Simulation summary

Calculations on the reaction SiH4(g) → SiH3* + H* (dissociative adsorption) at the two atoms of the upper terrace's last dimer (bare Si and bare Si) on clean Si(001)-(2×1) terraces separated by rebonded SB steps (slab model with a 4.73 nm² lateral cell) with rev-vdW-DF2//r2SCAN+rVV10 (remark: not checked against measurements; the steps were kept buckled, though a level form with spins is lower in some methods) yield an adsorption energy before reaction (negative if bound) of -0.41 eV and a reaction energy (from the separated reactants to the product) of -1.93 eV.
Calculations on the reaction Si-H* + AlMe3 → Si-AlMe2* + CH4 (ligand exchange on a hydrogen-ended surface) on Si0.5Ge0.5 (100) (2x1, H termination, 1 H/dimer atom) (slab model with a 1.22 nm² lateral cell) with rev-vdW-DF2//r2SCAN+rVV10 (remark: not checked against measurements; one random arrangement of the alloy) yield an adsorption energy before reaction (negative if bound) of -0.47 eV, a reaction energy (from the separated reactants to the separated products) of -0.73 eV, a reaction energy (from the separated reactants to the adsorbed products, before desorption) of -0.88 eV and a desorption energy of the gaseous product of 0.16 eV.
Calculations on the etch step (*Ge)2(*GeBr)GeBr + HBr(g) → (*Ge)2GeBr2 + *GeHBr (HBr breaking the Ge-Ge dimer bond) on Ge(100)-(2×1), with one Br on each dimer atom (1.28 nm² cell) with r2SCAN+rVV10 (remark: not checked against measurements) yield an adsorption energy before reaction (negative if bound) of -0.20 eV and a reaction energy (from the separated reactants to the product) of 0.42 eV.
With HSE06-D3(BJ)//r2SCAN+rVV10, we obtain for the reaction O-Si(SiCl3)Cl2* + H2O → O-Si(SiCl3)Cl(OH)* + HCl (co-reactant's ligand exchange; following O-H* + Si2Cl6 → O-Si(SiCl3)Cl2* + HCl; the grafted Si is bonded to one O of the surface; SiCl3 = trichlorosilyl) on a-SiO2 surface, OH coverage 4.1 nm⁻² (slab model with a 1.45 nm² lateral cell) (remark: not checked against measurements; one patch of a glass that a learned potential made) an adsorption energy before reaction (negative if bound) of -0.48 eV, a reaction energy (from the separated reactants to the separated products) of -0.18 eV, a reaction energy (from the separated reactants to the adsorbed products, before desorption) of -0.47 eV and a desorption energy of the gaseous product of 0.29 eV.
With r2SCAN+rVV10, we obtain for the reaction O-H* + TiCl4 → O-TiCl3* + HCl (first ligand exchange) on hydroxylated m-HfO2(-111) with 2.3 terminal and 2.3 bridging OH groups per nm² (slab model with a 1.31 nm² lateral cell) (remark: not checked against measurements) an adsorption energy before reaction (negative if bound) of -1.90 eV, a reaction energy (from the separated reactants to the separated products) of -1.79 eV, a reaction energy (from the separated reactants to the adsorbed products, before desorption) of -2.16 eV and a desorption energy of the gaseous product of 0.36 eV.
Calculations on the reaction SiH2Cl2(g) → SiH2Cl* + Cl* (dissociative adsorption; SiH2Cl goes to the C atom and Cl to the Si atom) at two bonded surface atoms (bare Si and bare C) on 4H-SiC(11-20) that is otherwise covered with H (slab model with a 1.07 nm² lateral cell) with HSE06-D3(BJ)//r2SCAN+rVV10 (remark: not checked against measurements) yield an adsorption energy before reaction (negative if bound) of -0.68 eV and a reaction energy (from the separated reactants to the product) of -2.79 eV.